DFT results

formula; space group; theory; result
hexagonal MgPdTb; P-62m; PBE; "ρ_calc 7.29 g/cm^3; signed distance to the hull of all other phases (positive above) -23 meV/atom; DOS at E_F 0.85 per eV per atom"
monoclinic CrF6V2; P21/c; r2SCAN+U+rVV10; "ρ_calc 4.00 g/cm^3; signed distance to the hull of all other phases (positive above) 26 meV/atom"
rhombohedral P3YZn3; R3m; r2SCAN+rVV10; "ρ_calc 4.71 g/cm^3; signed distance to the hull of all other phases (positive above) -20 meV/atom; cohesive energy of the solid 3.60 eV/atom"
monoclinic La2Pt2Sb; C2/c; r2SCAN; "ρ_calc 10.81 g/cm^3; signed distance to the hull of all other phases (positive above) 112 meV/atom; cohesive energy of the solid 5.56 eV/atom; DOS at E_F 0.85 per eV per atom"
Sr2MnSbO6; I4/mmm; r2SCAN; "ρ_calc 5.97 g/cm^3; signed distance to the hull of all other phases (positive above) 12 meV/atom; cohesive energy of the solid 5.11 eV/atom"
Mg2HgF6; P-31m; PBEsol; ρ_calc 5.25 g/cm^3
Ti2CrSi6; C222; r2SCAN; "ρ_calc 4.43 g/cm^3; signed distance to the hull of all other phases (positive above) 62 meV/atom; cohesive energy of the solid 4.93 eV/atom; DOS at E_F 0.33 per eV per atom"
YZr2Si2; I4/mmm; r2SCAN; "ρ_calc 5.16 g/cm^3; signed distance to the hull of all other phases (positive above) 183 meV/atom; cohesive energy of the solid 5.67 eV/atom; DOS at E_F 0.93 per eV per atom"
hexagonal BrIrTe; P63mc; r2SCAN+D4; "ρ_calc 8.61 g/cm^3; signed distance to the hull of all other phases (positive above) 34 meV/atom"
orthorhombic BiCaLi; Pnma; r2SCAN; "ρ_calc 5.44 g/cm^3; signed distance to the hull of all other phases (positive above) -79 meV/atom; cohesive energy of the solid 2.95 eV/atom"
LiCu2As2; C2/m; r2SCAN+rVV10; "ρ_calc 5.82 g/cm^3; signed distance to the hull of all other phases (positive above) 17 meV/atom; cohesive energy of the solid 3.44 eV/atom; DOS at E_F 0.24 per eV per atom"
orthorhombic LaMn2Pt3; Cmmm; r2SCAN; "ρ_calc 12.45 g/cm^3; signed distance to the hull of all other phases (positive above) 81 meV/atom; cohesive energy of the solid 5.42 eV/atom; DOS at E_F 0.45 per eV per atom"
orthorhombic Cl5Co2Cs; Cmmm; r2SCAN+U+rVV10; ρ_calc 3.88 g/cm^3
half-Heusler MnIrSb; F-43m; r2SCAN; "ρ_calc 10.69 g/cm^3; signed distance to the hull of all other phases (positive above) 27 meV/atom; cohesive energy of the solid 4.69 eV/atom; DOS at E_F 0.45 per eV per atom"
orthorhombic Ca5Co3O8; F222; r2SCAN+U; "ρ_calc 4.32 g/cm^3; signed distance to the hull of all other phases (positive above) 57 meV/atom"
KGeO(PO4); Pna21; r2SCAN; "ρ_calc 3.69 g/cm^3; signed distance to the hull of all other phases (positive above) -24 meV/atom; cohesive energy of the solid 5.03 eV/atom"